DFT results

Compound; Space group; Theory; r2SCAN-calculated gap in the absence of spin-orbit effects [eV]
C16H18Cu4I4N6; P-1, #2; DFT-r2SCAN; 0.99